Computed values

Formula & Space group & Case & Functional & Remark & Combined contribution of all hafnium atoms to the net spin magnetisation [electrons] & Combined contribution of all indium atoms to the net spin magnetisation [electrons] & Combined contribution of all oxygen atoms to the net spin magnetisation [electrons] \\
\hline
monoclinic HfO$_{2}$ & P2$_{1}$/c & indium atom occupying a hafnium lattice site, defect charge 0, electron spin 1/2, point symmetry ~C1 & HSE06 hybrid DFT & a lower, rearranged state exists & -0.03 & 0.00 & 1.03 \\